Within PBEsol on r2SCAN geometries, O-site S at the (11-20) prism-plane stacking fault in ZnO [P6_3mc, hexagonal] (1/2[1-101] translation, in the 0 charge state) (remark: not checked against measurements) is found to have a segregation energy at the site closest to the fault plane (negative = bound) of -0.095 eV.
Hf substituting for Ru at the (112) antiphase boundary in AlRu [Pm-3m, cubic] (R = 1/2[11-1], after in-plane sliding away from the ideal structure) was studied in PBEsol on r2SCAN geometries (remark: not checked against measurements), where its segregation energy at the site closest to the fault plane (negative = bound) equals -0.847 eV.
V substituting for W at the (110) stacking fault in WSi2 [I4/mmm, tetragonal] (R = 1/4[1-11]) was studied in PBEsol on r2SCAN geometries (remark: not checked against measurements), where its segregation energy at the site closest to the fault plane (negative = bound) equals -0.198 eV.
Tantalum on a ruthenium site at a coherent twin boundary (CTB) on (10-12) in Ru [P6_3/mmc, hexagonal] was studied in RPBE on r2SCAN geometries (remark: not checked against measurements), where its ΔE_seg (smaller-volume site in the fault plane, negative = segregation favored) equals 0.108 eV and its segregation energy at the lowest-energy site near the fault (negative = bound) equals -0.502 eV.